According to LAK, the Cl_O defect in a TiN(111)/orthorhombic Hf0.5Zr0.5O2/TiN(111) capacitor (1.6 Å from the electrode's outer plane at interface 1, at a site bonded to 3 Ti + 1 Zr, 6.3×10¹³ per cm²) (remark: one site in one model; the defect moves or rebonds away from this site; far spins add noise; not checked against measurements) has a formation energy with E_F at the electrode Fermi level, relative to Cl2 and O2 molecules of 3.77 eV.
According to r2SCAN meta-GGA, single missing O atom in a stack of monoclinic HfO2(010) between two TiN(001) electrodes with 7.5 further O atoms per nm² (2.1 Å from the electrode's outer plane at interface 2, at a site bonded to 2 Hf + 1 Ti, 9.4×10¹³ per cm²) (remark: one site in one model; includes a wider rearrangement of the stack; not checked against measurements) has a formation energy with the electron reservoir at the electrode Fermi level and O2 molecules as the atomic reservoir of 2.83 eV, an E_scav of this O onto an interior N site of the electrode, that N pushed towards or into the interface (negative = favourable) of 2.13 eV, an O scavenging energy with this site's O substituting at an already empty N site in the electrode (negative = energy gain) of -2.36 eV and a ΔE(O: this site → nearer interface), negative if favorable of 0.52 eV.
At the HSE06 hybrid DFT level, an O vacancy in a stack of amorphous ZrO2 sandwiched between TiN(001) electrodes (2.0 Å from the electrode's outer plane at interface 1, at a site bonded to 1 Ti + 3 Zr, 8.6×10¹³ per cm²) (remark: one site in one model; far spins add noise; not checked against measurements) shows a formation energy with the electron reservoir at the electrode Fermi level and O2 molecules as the atomic reservoir of 5.36 eV, an energy change on transferring O from this site to an interstitial site within the gate metal (negative if favorable) of 6.93 eV and an O scavenging energy with this site's O substituting at an already empty N site in the electrode (negative = energy gain) of 1.34 eV.
At the LAK level, C replacing O in amorphous Al2O3 between molybdenum (110) electrodes (7.9 Å from the electrode's outer plane at interface 1, in the amorphous Al2O3, at a site bonded to 3 Al, 8.9×10¹³ per cm²) (remark: one site in one model; includes another atom's leaving its site; includes a wider rearrangement of the stack; not checked against measurements) shows an energy of formation with respect to graphite and isolated O2 molecules, with the Fermi level set by the electrode of 7.94 eV.
At the r2SCAN meta-GGA level, a W vacancy in a stack of amorphous HfO2 between W(110) electrodes with 6.2 more O per nm² (in the electrode's outer plane at interface 1, at a site bonded to 2 O + 6 W, 8.8×10¹³ per cm²) (remark: one site in one model; includes a wider rearrangement of the stack; not checked against measurements) shows a formation energy at the electrode's Fermi level (against bcc W) of 0.65 eV.
At the DFT (PBEsol) level, La substituting for Ti in a Ti3AlC(001)/monoclinic HfO2(001)/Ti3AlC(001) stack (in the electrode's outer plane at interface 1, at a site bonded to 4 Al + 1 C + 1 O, 7.5×10¹³ per cm²) (remark: one site in one model; not checked against measurements) shows a ΔE_f at the electrode Fermi energy (reference states: dhcp-La, hcp-Ti) of 0.52 eV.